Calculated properties

Calculations on Al8Te2Se3S3 in Cm with PBEsol+D3(BJ) (remark: doubtful: it includes the strain energy of another functional's geometry) yield an E_f of -0.6 eV atom⁻¹. With GGA-PBEsol, we obtain for Zr2N2O in I4/mmm an E_f of -2.2 eV atom⁻¹. Calculations on ordered Sc0.5In0.25Al0.25N in Cm with GGA-PBE yield an E_f of -1.1 eV atom⁻¹. Calculations on La2Hg in P63/mmc with DFT-LDA (remark: doubtful: it includes the strain energy of another functional's geometry) yield an E_f of -0.4 eV atom⁻¹. Calculations on TaSiC2 in R3m with MACE-MPA-0 (machine-learned potential) yield an E_f of 0.0 eV atom⁻¹. With PET-OMat-S (machine-learned potential), we obtain for ScNbPSe2 in R3m (remark: doubtful: it includes the strain energy of another functional's geometry) an E_f of -1.1 eV atom⁻¹. Calculations on ordered In0.2Ga0.2Al0.6As in Imm2 with PET-MAD-S 1.6 (machine-learned potential) yield an E_f of -0.5 eV atom⁻¹. Experiment gives ZrSi (Pnma) a formation enthalpy of -37 kcal/mol, or -0.802 eV/atom (FeB type, 298 K). With GGA-PBEsol, we obtain for α-ZrSi in Pnma an E_f of -1.0 eV atom⁻¹. With DFT-LDA, we obtain for CrTiVN3 in P-3m1 (remark: doubtful: it includes the strain energy of another functional's geometry) an E_f of -1.4 eV atom⁻¹. With GGA-PBE, we obtain for Li2ZrMoO6 in R3 an E_f of -2.5 eV atom⁻¹. With GGA-PBE, we obtain for NbW3CN3 in P3m1 an E_f of -0.5 eV atom⁻¹. With r²SCAN, we obtain for AlBP2 in P-3m1 (remark: doubtful: it includes the strain energy of another functional's geometry) an E_f of 0.1 eV atom⁻¹.